Within DFT (PBEsol), rhombohedral ordered In0.2Ga0.8P in #160 (+2% uniaxial strain along [0001]) (remark: doubtful) is found to have an average high-frequency dielectric constant of 11.06 and an isotropically averaged refractive index n(λ → ∞) of 3.326.